First-principles data

Sr3WO6 (C2/m)
functional: evGW@r2SCAN
calculated band gap: 5.46 eV

Co2Pt (P-3m1, no. 164), -1% biaxial strain in the (0001) plane
functional: PBEsol+DMFT
calculated band gap: 0.00 eV

CdPt5Pd2 (I4/mmm, no. 139), +5.4% shear strain between [001] and [100]
functional: HISS
calculated band gap: 0.00 eV

LaV2Si2C (P4/mmm, no. 123), +2.4% shear strain between [100] and [001]
functional: PBEsol
calculated band gap: 0.00 eV

HgScAu (Cmcm, no. 63)
functional: HSE06
calculated band gap: 0.00 eV

Pb2NiO3F (P4/nmm, no. 129)
functional: optB86b-vdW
calculated band gap: 0.00 eV

Fe6PtPdNi2 (P4mm, no. 99), -3% biaxial strain in the (001) plane
functional: HISS
calculated band gap: 0.00 eV

TaV2 (Cmmm, no. 65), +0.8% uniaxial strain along [100]
functional: r2SCAN
calculated band gap: 0.00 eV
measured: unstrained TaV2 (C-15, Fd-3m): band gap = 0 eV (a metal, no gap)

FeMnCo2Pt8 (P-31m, no. 162), on the lattice of FeMnCo2Ni8
functional: r2SCAN
calculated band gap: 0.00 eV

LiNbIrAl (P4/nmm)
functional: HISS
calculated band gap: 0.00 eV

KAgHgS2 (C2/m), +3% biaxial strain in the (010) plane, other dimensions held
functional: LDA
calculated band gap: 0.26 eV

AlN (F-43m), +1.5% shear strain between [110] and [001]
functional: HSE06
calculated band gap: 4.51 eV
measured: unstrained AlN (zinc blende, F-43m): band gap = 5.34 eV (indirect)

ordered Cd0.4Zn0.6Se0.6Te0.4 (R3m, no. 160)
functional: M06
calculated band gap: 1.22 eV

T′-La2CuO4 (I4/mmm)
functional: r2SCAN
calculated band gap: 0.00 eV

Y2Zr2O7 (C2/m, no. 12)
functional: SCAN0
calculated band gap: 6.91 eV

La3RuSn (Pm-3m)
functional: HSE06
calculated band gap: 0.00 eV

Ba3ZrTi2O9 (Pmm2, no. 25), +1% biaxial strain in the (010) plane
functional: LDA
calculated band gap: 2.02 eV

Kr (Fm-3m, no. 225), at 8 GPa
functional: LDA
calculated band gap: 7.48 eV
measured: Kr (solid, Fm-3m) at ambient pressure: band gap = 11.7 eV (from Wannier series limit, n=2 and 3 lines, optical exciton series)

Ba2Au6AlTl5 (Pm)
functional: r2SCAN
calculated band gap: 0.00 eV

Fe3Ir8 (C2/m, no. 12), +3.38% shear strain between [001] and [010]
functional: HSE06
calculated band gap: 0.00 eV

Eu2Co3RuSi4 (C222, no. 21)
functional: r2SCAN
calculated band gap: 0.00 eV

GdZn2SiGe (I4mm, no. 107)
functional: PBEsol
calculated band gap: 0.00 eV

Al7Sb5As2 (R3m, no. 160), +1% biaxial strain in the (0001) plane
functional: HSE06
calculated band gap: 1.08 eV

GeSi3C3Sn (P3m1), -2% uniaxial strain along [0001]
functional: WC
calculated band gap: 0.00 eV